Calculated properties

formula	system	method	remark	smallest bond length d(Al–Ni) [Å]	longest Al–Ni bond [Å]	minimum Al–Al bond length [Å]	maximum Al–Al bond length [Å]	Al–O bond length to the adsorbate [Å]
clean (110)-oriented NiAl surface	surface Al atom (bonded to 6 Ni and 2 Al, and to O of the adsorbate; 0.2 Å above the adsorbate-free surface's top heavy atom) beside intact adsorbed WOCl4, adsorption density 1.08 nm⁻²	r2SCAN+rVV10	partly dissociated, with a bond stretched by over 18%	2.46	2.65	2.86	2.91	1.92